| formula | space group | case | functional | remark | lowest Ni–Sc antisite pair formation energy [eV] |
|---|---|---|---|---|---|
| ScNiAs | F-43m | elements: Ni and Sc | DFT (r2SCAN) | another defect is cheaper | 7.80 |